First-principles data

| compound | space group | method | result |
|---|---|---|---|
| tetragonal Zn3La2Sr | P4/mmm | r2SCAN | reflectance (450 nm) 60 %; reflectance (550 nm) 61 %; reflectance (633 nm) 59 %; reflectance (650 nm) 60 % |
| rhombohedral Sn4Pt2Ru | R-3m | r2SCAN | volume 20.9 Å³ per atom |
| cubic FeEuKH6 | F-43m | r2SCAN | formation energy -0.34 eV per atom |
| orthorhombic NbZrN2 | Pbcm | r2SCAN | unscreened plasma energy of free electrons 3.84 eV; least unscreened plasma energy over polarisations 1.93 eV; lowest plasmon 1.79 eV; width of clear window above plasmon 0.00 eV; sunlight absorbed by an opaque piece 52 %; daylight through a 10 nm film 35 % |
| MoPt | Amm2 | r2SCAN | nearest neighbours (Mo–Mo) 2.74 Å; nearest neighbours (Mo–Pt) 2.74 Å; nearest neighbours (Pt–Pt) 2.75 Å |
| monoclinic FeSbSe | P21/c | r2SCAN | bulk modulus 117 GPa |
| RhIr3 | Cmmm | r2SCAN | colour CIELAB (L*) 90; colour CIELAB (a*) 0.00; colour CIELAB (b*) 0.00; colour CIELAB (C*) 0.00 |
| ZrCd | P4/nmm | r2SCAN | interband ε2 (0.5 eV) 42; interband ε2 (0.75 eV) 41; interband ε2 (1 eV) 37; interband ε2 (1.25 eV) 29; interband ε2 (1.5 eV) 26; interband ε2 (2 eV) 24 |